We ran DFT (r2SCAN) on Be at the bcc Mo Σ9 (114)[1-10] symmetric tilt GB (substituted for Mo where the boundary is most open, one solute atom per 0.84 nm² of grain boundary) (remark: this method missed its lab check) and found that its dopant or impurity segregation energy, bulk Mo substitutional site as zero (negative if trapped) is 0.23 eV.

When Ar-segregated Mo(110)/TiN(001) coincidence interface (on the highest-compression Mo site, 1 solute per 0.84 nm², 12:10 surface-cell ratio, 26.2° in-plane rotation, TiN under -1.9% and -4.1% strain) is calculated with DFT (r2SCAN) (remark: not checked against measurements; an idealized interface, with no sites tried inside the TiN), the dopant or impurity segregation energy, bulk Mo substitutional site as zero (negative if trapped) is -1.09 eV.